First-principles data

Q: What does hybrid DFT (HSE06) give for the Ge<sub>Ga</sub>–V<sub>Ga</sub> center in alpha-GaN (charge 0, spin 1, about C1 symmetry, nucleus: Ga with 4 N at 1.92 to 1.95 Å, 1.92 Å from the atom with the most spin, the higher in isotropic coupling's size of 2 such) (remark: the isotropic part lacks core polarization)?
A: The principal ⁶⁹Ga hyperfine value (smallest in size) is -50.8 MHz, the principal ⁶⁹Ga hyperfine value (middle in size) is -51.9 MHz and the principal ⁶⁹Ga hyperfine value (largest in size) is -53.1 MHz.

Task: estimate the hybrid DFT (HSE06) result for C on O's site next to N on O's site in beta-Ga2O3 (C2/m) (charge 0, spin 1/2, on the O site with 3 Ga at a mean 1.87 Å and the O site with 3 Ga at a mean 1.87 Å, about Cs symmetry, nucleus: Ga with 5 O at 1.94 to 2.10 Å and 1 N at 2.06 Å, 2.94 Å from the atom with the most spin) (remark: this charge is never the stable one; the isotropic part lacks core polarization).
Answer: principal ⁶⁹Ga hyperfine value (smallest in size) -20.7 MHz, principal ⁶⁹Ga hyperfine value (middle in size) -21.2 MHz and principal ⁶⁹Ga hyperfine value (largest in size) -22.5 MHz

Task: estimate the hybrid DFT (HSE06) result for the Al<sub>Zn</sub>–O<sub>i</sub> center in InGaZnO<sub>4</sub> (P2/m) (Ga and Zn ordered in rows, charge 0, spin 1/2, about C1 symmetry, nucleus: Ga with 5 O at 1.82 to 2.18 Å, 1.82 Å from the atom with the most spin) (remark: this charge is never the stable one; the isotropic part lacks core polarization).
Answer: principal ⁶⁹Ga hyperfine value (smallest in size) -64.9 MHz, principal ⁶⁹Ga hyperfine value (middle in size) -67.8 MHz and principal ⁶⁹Ga hyperfine value (largest in size) -69.4 MHz